DFT (r2SCAN) gives monoclinic Ac4RhO7 (C2/m) an on-site magnetic moment m_Rh of 0.60 μ_B.
r2SCAN+rVV10 gives Mn2Se3 (R-3m) an on-site magnetic moment m_Mn of 3.92 μ_B.